Simulation summary

compound & symmetry & system & method & result & observed \\
\hline
Zr$_{10}$AlGaPb$_6$ & P$\bar{3}$1m & - & r²SCAN & mass density 9.347 g/cm3; average nearest-neighbor distance ⟨d$_{NN}$⟩ 2.894 Å; a 8.809 Å; length of lattice vector c 5.953 Å; average of the 9 shortest interatomic distances from the Pb site 3.098 Å & - \\
CoTiCu2 & Pmmm & - & GGA-PBEsol & mass density 8.150 g/cm3; average nearest-neighbor distance ⟨d$_{NN}$⟩ 2.362 Å; a 2.554 Å; b lattice parameter 3.872 Å; length of lattice vector c 4.820 Å; average of the 12 shortest interatomic distances from the Ti site 2.584 Å & - \\
vanadium nitride (VN) & P6$_3$/mmc & - & GGA-PBE & mass density 6.194 g/cm3; average nearest-neighbor distance ⟨d$_{NN}$⟩ 2.070 Å; a 2.754 Å; length of lattice vector c 5.302 Å; average of the 6 shortest interatomic distances from the V site 2.070 Å & VN (Fm-3m): density 6.1 g/cm³ (300 K) \\
CaSi2 & P4132 & - & r²SCAN & mass density 2.486 g/cm3; average nearest-neighbor distance ⟨d$_{NN}$⟩ 2.606 Å; a 6.359 Å; average of the 8 shortest interatomic distances from the Ca site 3.180 Å & CaSi2 (C12, R-3m): density 2.5 g/cm³ \\
Hf$_4$Ni$_7$Ge$_6$ & Im$\bar{3}$m & (001)-plane biaxial strain: +3% & r²SCAN & mass density 10.46 g/cm3; average nearest-neighbor distance ⟨d$_{NN}$⟩ 2.515 Å; shortest Ni–X distance (X in the first shell) 2.415 Å; longest Ni–neighbour distance in the first coordination sphere 2.547 Å; out-of-plane strain normal to (001) -3.032 % & - \\
NaAg$_2$ & Fd$\bar{3}$m & P = 2.5 GPa & GGA-PBEsol & mass density 6.819 g/cm3 & - \\
Ta$_2$Re$_2$S$_5$Te$_3$ & Cm & - & PBE+D3(BJ) & mass density 8.726 g/cm3; average nearest-neighbor distance ⟨d$_{NN}$⟩ 2.486 Å; a 26.39 Å; b lattice parameter 3.303 Å; length of lattice vector c 5.692 Å; β (conventional cell) 101.4 deg & - \\
MgZn$_5$S$_3$Se$_3$ & P3m1 & - & GGA-PBE & mass density 4.252 g/cm3; average nearest-neighbor distance ⟨d$_{NN}$⟩ 2.409 Å; a 3.975 Å; length of lattice vector c 19.53 Å; average of the 4 shortest interatomic distances from the Zn site 2.436 Å & - \\
SnWO5 & Amm2 & - & DFT-LDA & mass density 6.595 g/cm3; average nearest-neighbor distance ⟨d$_{NN}$⟩ 1.892 Å; a 3.803 Å; b lattice parameter 3.788 Å; length of lattice vector c 13.37 Å; average of the 5 shortest interatomic distances from the Sn site 1.999 Å & - \\
strontium aluminum niobate (Sr$_2$AlNbO$_6$) & P4/mmm & - & GGA-PBEsol & mass density 5.486 g/cm3; average nearest-neighbor distance ⟨d$_{NN}$⟩ 2.098 Å; a 5.473 Å; length of lattice vector c 3.952 Å; average of the 6 shortest interatomic distances from the Al site 1.939 Å & - \\
InAl$_5$N$_6$ & R3 & - & GGA-PBE & mass density 4.044 g/cm3; average nearest-neighbor distance ⟨d$_{NN}$⟩ 1.923 Å; a 5.545 Å; length of lattice vector c 15.44 Å; average of the 4 shortest interatomic distances from the In site 2.136 Å & - \\
TiPdZn$_2$ & Fm$\bar{3}$m & +1.6% [110] uniaxial strain & GGA-PBEsol & mass density 8.364 g/cm3; average nearest-neighbor distance ⟨d$_{NN}$⟩ 2.631 Å; shortest Zn–X distance (X in the first shell) 2.631 Å; longest Zn–neighbour distance in the first coordination sphere 2.648 Å; ⟨ε$_⊥$⟩ -0.547 % & - \\